{"formula": "rhombohedral MgCu3", "sg": "R-3m, no. 166", "case": "(0001) facet", "xc": "r²SCAN", "WF [eV]": 3.6}
{"formula": "orthorhombic CdBeTe2", "sg": "Pna21, no. 33", "xc": "HSE06", "calculated energy band gap [eV]": 2.7}
{"formula": "trigonal SnGe8", "sg": "P-3, no. 147", "xc": "the study of doping limits (r2SCAN+rVV10, against HSE06's band edges)", "n-type dopability limit below the conduction-band minimum (CBM) [eV]": -0.78}
{"formula": "tetragonal Li3VSe4", "sg": "I-42m, no. 121", "xc": "HSE06", "calculated lowest direct bandgap [eV]": 2.32, "bandgap calculated with spin–orbit coupling (SOC) [eV]": 2.04}
{"formula": "hexagonal PrPtSb", "sg": "P-6m2, no. 187", "xc": "r²SCAN", "remark": "4f moments left out", "net magnetization [μB per atom]": 0.0}
{"formula": "SrCa3GeSi", "sg": "R-3m", "case": "(0001) surface", "xc": "the study of adsorption in HSE06+D4 (starting from r2SCAN's structures)", "adsorption energy of oxygen from HSE06 with the D4 dispersion correction [eV]": -0.51, "adsorption energy of sulfur from HSE06 with the D4 dispersion correction [eV]": -2.16, "difference in adsorption energies ΔE_ads(O) − ΔE_ads(S) from D4-corrected HSE06 [eV]": 1.65}
{"formula": "orthorhombic CoSbSe", "sg": "Pmn21, no. 31", "xc": "r2SCAN+D3", "V/N [Å^3/atom]": 18}
{"formula": "orthorhombic LaCeNiCu2", "sg": "Cmcm, no. 63", "xc": "GGA-PBEsol", "incompressibility [GPa]": 79}
{"formula": "monoclinic K2BiInS4", "sg": "P2/c, no. 13", "case": "(011) facet", "xc": "r2SCAN+rVV10", "surface energy [J/m²]": 0.4}
{"formula": "hexagonal TlInSe2", "sg": "P63/mmc, no. 194", "xc": "HSE06", "calculated energy band gap [eV]": 0.3, "expt.": "TlInSe2 (I4/mcm): band gap 1.2 eV (indirect)"}
{"formula": "rhombohedral NaSnP", "sg": "R3m, no. 160", "xc": "r2SCAN+rVV10", "V/N [Å^3/atom]": 26}
{"formula": "monoclinic SrAg3Ru4O12", "sg": "C2/m, no. 12", "case": "neutral oxygen vacancy defect (VO)", "xc": "r²SCAN", "change in net spin moment caused by a single vacancy [Bohr magnetons]": -2.79}
{"formula": "Cs2BiInS4", "sg": "P2/c", "xc": "the study of doping limits (r2SCAN+rVV10, against HSE06's band edges)", "p-type doping limit above the VBM [eV]": 0.34, "n-type dopability limit below the conduction-band minimum (CBM) [eV]": 0.99, "larger of the doping-limit offsets EC − E_lim(n) and E_lim(p) − EV [eV]": 0.99}
{"formula": "monoclinic Na4AlSe3", "sg": "C2/m, no. 12", "xc": "r2SCAN+rVV10", "ΔEf [eV per atom]": -1.2}
{"formula": "cubic LiGa4Al12As16", "sg": "I-43m, no. 217", "xc": "r²SCAN", "ΔEf [eV per atom]": -0.5}
{"formula": "Zn3In3Al4SnSbN12", "sg": "P1", "case": "N vacancy", "xc": "a hydrogen-like model (on r2SCAN's band mass)", "remark": "a hydrogen-like estimate", "donor ionization energy [eV]": 0.02}
{"formula": "monoclinic CsWS3", "sg": "C2/m, no. 12", "case": "(110) facet", "xc": "r2SCAN+rVV10", "remark": "perhaps lowered by a distortion", "surface energy [J/m²]": 0.2}
{"formula": "Ba8MgMn3O12", "sg": "Pm", "xc": "r2SCAN+U", "largest local moment [Bohr magnetons]": 3.84, "spontaneous magnetization [T]": 0.00, "ferromagnetic stabilization energy relative to the lowest competing magnetic order [meV per magnetic atom]": -36}
{"formula": "rhombohedral Cu4Hf7S16", "sg": "R-3m, no. 166", "case": "neutral sulfur vacancy defect (VS)", "xc": "r2SCAN+rVV10", "change in net spin moment caused by a single vacancy [Bohr magnetons]": 0.00}
{"formula": "LiCuBeSnS4", "sg": "I-4", "xc": "r²SCAN", "net magnetization [μB per atom]": 0.0}
{"formula": "Ba2La2FeCrTi2O12", "sg": "Pm", "case": "(012) surface", "xc": "r²SCAN", "surface energy [J/m²]": 1.2}
{"formula": "KCrP", "sg": "P4/nmm", "xc": "r2SCAN+rVV10", "incompressibility [GPa]": 18}
{"formula": "orthorhombic NaLiNdCuOSeS", "sg": "Pmmn, no. 59", "xc": "r2SCAN+rVV10", "crystallographic density Dx [g/cm³]": 4.93}
{"formula": "orthorhombic CdZn2F6", "sg": "Pbcn, no. 60", "case": "(211) facet", "xc": "r²SCAN", "surface energy [J/m²]": 0.6}
{"formula": "cubic Ni", "sg": "Fm-3m, no. 225", "case": "(331) facet", "xc": "r²SCAN", "surface energy [J/m²]": 2.5, "expt.": "Ni (Fm-3m): mean surface energy 1.86 J/m²"}
{"formula": "tetragonal Ir10Cu4Au16Be10Al5", "sg": "I4/m, no. 87", "xc": "r²SCAN", "crystallographic density Dx [g/cm³]": 15.05, "formation energy ΔEcp relative to the most competing phases [meV per atom]": 17, "cohesive energy per atom [eV per atom]": 4.82, "density of states at the Fermi energy [per eV per atom]": 0.19}
{"formula": "MnCu3Sb2", "sg": "P4mm", "xc": "r²SCAN", "remark": "the magnetic order is undecided", "largest local moment [Bohr magnetons]": 4.06, "spontaneous magnetization [T]": 0.47, "absolute DOS spin polarization at EF [%]": 5, "ferromagnetic stabilization energy relative to the lowest competing magnetic order [meV per magnetic atom]": 1}
{"formula": "cubic TiRhSn", "sg": "F-43m, no. 216", "xc": "r²SCAN", "crystallographic density Dx [g/cm³]": 7.72, "formation energy ΔEcp relative to the most competing phases [meV per atom]": 70, "cohesive energy per atom [eV per atom]": 5.09, "density of states at the Fermi energy [per eV per atom]": 0.88}
{"formula": "rhombohedral Zr3Ru4Bi", "sg": "R-3m, no. 166", "case": "(0001) facet", "xc": "RPBE", "adsorption energy of intact N2 (RPBE) [eV]": -0.92}
{"formula": "hexagonal CoIr4", "sg": "P63/mmc, no. 194", "xc": "r²SCAN", "incompressibility [GPa]": 337}
{"formula": "Heusler Rh2MnGe", "case": "(110) facet", "xc": "r²SCAN", "WF [eV]": 4.7}
{"formula": "ZrPdSi", "sg": "Pnma", "xc": "r²SCAN", "V/N [Å^3/atom]": 16}